PET-OMat-S (machine-learned potential) run on ZnAg3 in R-3m finished: lowest zone-center optical phonon frequency (negative if imaginary) = 44.85 cm-1
GGA-PBEsol run on AlBNAs in R3m, -2.25% isotropic strain within the (10-10) plane finished: lowest zone-center optical phonon frequency (negative if imaginary) = 140.7 cm-1
GGA-PBEsol run on NaIF2 in R-3m finished: lowest zone-center optical phonon frequency (negative if imaginary) = -71.31 cm-1
MACE-MPA-0+D3(BJ) (machine-learned potential) run on brucite-type H2CdO2 finished: lowest zone-center optical phonon frequency (negative if imaginary) = 225.4 cm-1
DFT-LDA run on Mo2C in Pbcn finished: lowest zone-center optical phonon frequency (negative if imaginary) = 144.8 cm-1
MACE-MPA-0 (machine-learned potential) run on WS2, 2D sheet, uniaxial strain of +0.5% parallel to the shortest primitive vector finished: lowest zone-center optical phonon frequency (negative if imaginary) = 261.2 cm-1
GGA-PBEsol run on wurtzite MgSe in P63mc, [0001], [11-20] shear strain component = +3.6% finished: lowest zone-center optical phonon frequency (negative if imaginary) = 53.83 cm-1, average high-frequency dielectric constant = 4.732, directionally averaged long-wavelength refractive index = 2.175 [expt.: unstrained MgSe (rock salt, Fm-3m): refractive index = 2.44 (at 589 nm); unstrained MgSe (rock-salt, Fm-3m): electronic permittivity = 5.95]
GGA-PBE run on beta-BeO, -2% isotropic strain within the (001) plane finished: lowest zone-center optical phonon frequency (negative if imaginary) = 177.8 cm-1, average high-frequency dielectric constant = 3.021 [expt.: unstrained BeO (P63mc): electronic permittivity = 2.9 (from n squared)]
PET-OMat-S+D3(BJ) (machine-learned potential) run on InGaPAs in P3m1 finished: lowest zone-center optical phonon frequency (negative if imaginary) = 46.90 cm-1
CHGNet 0.3.0 (machine-learned potential) run on 2H-NbLiS2, uniaxially strained by -3.6% along [11-20] finished: lowest zone-center optical phonon frequency (negative if imaginary) = 37.87 cm-1
PET-OMAD-S (machine-learned potential) run on Al2InScN4 in I-4 finished: lowest zone-center optical phonon frequency (negative if imaginary) = 169.6 cm-1
GGA-PBE run on MgZnO2 in Pmmn finished: lowest zone-center optical phonon frequency (negative if imaginary) = 85.47 cm-1, average high-frequency dielectric constant = 4.222, directionally averaged long-wavelength refractive index = 2.055
GGA-PBE run on Ta2LiKO6 in Pmm2 finished: lowest zone-center optical phonon frequency (negative if imaginary) = 73.71 cm-1, average high-frequency dielectric constant = 4.830
PET-OMat-S (machine-learned potential) run on MoNbHf2C4 in R3m finished: lowest zone-center optical phonon frequency (negative if imaginary) = 99.37 cm-1
PET-OMAD-S (machine-learned potential) run on TaNb3P4 in C2 finished: lowest zone-center optical phonon frequency (negative if imaginary) = 124.1 cm-1
MACE-MPA-0 (machine-learned potential) run on BaCoPtAs2 in I-4m2 (remark: not the ground state) finished: lowest zone-center optical phonon frequency (negative if imaginary) = 53.91 cm-1
GGA-PBE run on HfSiC2 in P3m1 finished: lowest zone-center optical phonon frequency (negative if imaginary) = 31.83 cm-1
GGA-PBEsol run on Ga2NaKTe4 in I422, uniaxially strained by -1% along [110] finished: lowest zone-center optical phonon frequency (negative if imaginary) = 51.76 cm-1
SevenNet-l3i5 (machine-learned potential) run on Ge2Si in Fm-3m, on the lattice of Pt2Si finished: lowest zone-center optical phonon frequency (negative if imaginary) = 112.6 cm-1
PBE+D3(BJ) run on W2S3Se in P3m1 finished: lowest zone-center optical phonon frequency (negative if imaginary) = 29.07 cm-1, average high-frequency dielectric constant = 12.06, directionally averaged long-wavelength refractive index = 3.473
SevenNet-0 (machine-learned potential) run on AlIn2Cu3O6 in C2/m finished: lowest zone-center optical phonon frequency (negative if imaginary) = 69.25 cm-1
SevenNet-l3i5 (machine-learned potential) run on In5PAs3Sb in R3m finished: lowest zone-center optical phonon frequency (negative if imaginary) = 27.17 cm-1
GFN1-xTB (tight binding) run on MoWS4 in P-6m2, under an applied pressure of 1.5 GPa finished: lowest zone-center optical phonon frequency (negative if imaginary) = 26.56 cm-1
PBE+D3(BJ) run on Al4Te2SeS in Pm finished: lowest zone-center optical phonon frequency (negative if imaginary) = 52.07 cm-1